calcite-type zinc(II) carbonate
functional: PBE
E_form: -1.54 eV atom⁻¹
experiment: formation enthalpy = -812.78 kJ/mol, or -1.6848 eV/atom (298.15 K)

AlCu in Pmmn, (001) face, 20.7 Å slab
functional: PBE
D(E) averaged from about 0.2 eV below to about 0.2 eV above EF: 0.321 states/eV per atom

CaLiAs in P-62m
functional: PBE
a-axis lattice constant: 7.167 Å
c: 4.264 Å
volumetric mass density: 3.203 g/cm^3
nearest-neighbor distance averaged over all atoms: 2.839 Å
separation of the closest pair of atoms: 2.722 Å

GeSb2Te4 (GST-124) in R3m, S(Te) defect (next to 3 Sb), 1 of 16 replaced
functional: r2SCAN
ΔE_sub: -0.01 eV

wurtzite lithium fluoride, O(F) defect, 1 of 18 replaced
functional: PW91
total spin moment ms of the cell: 1 Bohr magnetons
largest on-site spin moment: 0.852 Bohr magnetons

4H-zinc monosulfide in P63mc, (11-20) face, 7.7 Å slab
functional: PBE
nearest-neighbor distance averaged over all atoms: 2.292 Å
height difference between the highest and lowest nuclei in the film: 6.104 Å
separation of the closest pair of atoms: 2.267 Å

Mg2Cd2ZnHgTe6 in C2
functional: LDA
theoretical width of the largest electronic gap close to EF: 0.896 eV
theoretical HOMO-LUMO gap: 0.896 eV

zinc-blende aluminium nitride, (110) face, 6.2 Å slab
functional: PBEsol
CBM depth below vacuum: 3.39 eV
experiment: AlN (P63mc): electron affinity = 1.9 eV

hexagonal YPdAl
functional: r2SCAN
E_form: -0.92 eV atom⁻¹

baddeleyite-type titanium(IV) oxide, (001) face, 5.0 Å slab
functional: r2SCAN
CBM depth below vacuum: 4.63 eV
experiment: TiO2 (rutile, P42/mnm): electron affinity = 3.9 eV (approximate)

YN (yttrium(III) nitride) in Fm-3m, (001) face, 9.6 Å slab
functional: PBEsol
remark: doubtful: it includes the strain energy of another functional's geometry
γ_surf: 1.09 J/m^2

GeTi3O8 in R3m
functional: PBEsol
E_form: -2.71 eV atom⁻¹